| crystal | case | functional | summed spin population Σρ(C) [electrons] | summed spin population Σρ(Re) [electrons] | summed spin population Σρ(Si) [electrons] |
|---|---|---|---|---|---|
| 4H-silicon carbide | Re_Si, 4H polytype, charge +1, spin 1, on the quasi-cubic site of Si, about C3v symmetry | DD-PBE0 on HSE06 geometries | 0.30 | 1.38 | 0.32 |